interstitial H near the interface of SiO2 on the polar faces of Al0.25Ga0.75N, 1.5 Å into the amorphous SiO2 from interface 1, the metal face, (0001), of Al0.25Ga0.75N against SiO2, bonded to 1 N at charge +1, bonded to 1 Al at charge -1 by HISS (remark: one site in one model; shallow levels aren't counted; its depth differs with its charge) -> stable charge with the Fermi level at the VBM of Al0.25Ga0.75N 1 e, stable charge with the Fermi level at the CBM of Al0.25Ga0.75N -1 e
Se-for-N substitution at a threefold N bonded to three Ga, close to the interface between Si3N4 and the polar faces of Al0.25Ga0.75N, 1.0 Å into the Al0.25Ga0.75N from interface 2, the N face, (000-1), of Al0.25Ga0.75N against Si3N4 by HISS (remark: one site in one model; shallow levels aren't counted) -> stable charge with the Fermi level at the VBM of Al0.25Ga0.75N 2 e, stable charge with the Fermi level at the CBM of Al0.25Ga0.75N 0.00 e
V_Al defect in the interface region of Al2O3 on Al0.25Ga0.75N(0001), 6.0 Å into the Al0.25Ga0.75N from interface 1, the Ga face, (0001), of Al0.25Ga0.75N against Al2O3, at a site bonded to 4 N by HISS (remark: one site in one model; shallow levels aren't counted; the defect moves or rebonds away from this site; a broken-symmetry spin state) -> stable charge with the Fermi level at the VBM of Al0.25Ga0.75N 4 e, stable charge with the Fermi level at the CBM of Al0.25Ga0.75N -3 e